DFT results

CsBSe3 [P21/c] by a fit to the RPA's screening (on r2SCAN's bands) -> range-separation parameter μ 1.19 Å⁻¹
Tl₈S₃Cl₂ [C2/m] by a fit to the RPA's screening (on r2SCAN's bands) -> range-separation parameter μ 1.14 Å⁻¹
AgCd₂AlTe₄ [I4̄] by a fit to the RPA's screening (on r2SCAN's bands) -> range-separation parameter μ 1.14 Å⁻¹
defect chalcopyrite CdIn₂Te₄ by a fit to the RPA's screening (on r2SCAN's bands) -> range-separation parameter μ 1.12 Å⁻¹
Ca₂Y₂Al₄O₁₁ [Cm] by a fit to the RPA's screening (on r2SCAN's bands) -> range-separation parameter μ 1.46 Å⁻¹
rock-salt MgS [Fm-3m] by a fit to the RPA's screening (on r2SCAN's bands) -> range-separation parameter μ 1.28 Å⁻¹
Al₂(CN₂)₃ [R3̄c] by a fit to the RPA's screening (on r2SCAN's bands) -> range-separation parameter μ 1.39 Å⁻¹
RbMoSbO₆ [Imma] by a fit to the RPA's screening (on r2SCAN's bands) -> range-separation parameter μ 1.29 Å⁻¹
Mg₂CdSe₃ [Cc] by a fit to the RPA's screening (on r2SCAN's bands) -> range-separation parameter μ 1.15 Å⁻¹
ZnInGaO₄ [R3m] by a fit to the RPA's screening (on r2SCAN's bands) -> range-separation parameter μ 1.43 Å⁻¹
Zn2SiTe4 [I-4] by a fit to the RPA's screening (on r2SCAN's bands) -> range-separation parameter μ 1.17 Å⁻¹
RbLiO [Pnma] by a fit to the RPA's screening (on r2SCAN's bands) -> range-separation parameter μ 1.27 Å⁻¹
SrTiTeO₆ [P312] by a fit to the RPA's screening (on r2SCAN's bands) -> range-separation parameter μ 1.38 Å⁻¹
Li2SnSe3 [Cc] by a fit to the RPA's screening (on r2SCAN's bands) -> range-separation parameter μ 1.14 Å⁻¹
Ca₂UO₅ [C2/c] by a fit to the RPA's screening (on r2SCAN's bands) -> range-separation parameter μ 1.37 Å⁻¹
Sn(SO4)2 [C2/c] by a fit to the RPA's screening (on r2SCAN's bands) -> range-separation parameter μ 1.39 Å⁻¹